* amorphous InGaZnO4 (cooled at 3 K/ps), O atom (bonded to 2 In, 1 Ga and 1 Zn; 2.98 Å from the defect) at an O vacancy holding one H (charge +1; as H on metal; the missing O was bonded to 1 In, 1 Ga and 1 Zn; nearest metals In at 1.7 Å, Ga at 2.1 Å, Zn at 2.2 Å, Zn at 2.8 Å and Ga at 3.0 Å): DFT (r2SCAN) (remark: such values missed their lab check; a learned potential made the glass) quadrupole coupling C_Q of ¹⁷O 3.53 MHz, field-gradient asymmetry η 0.75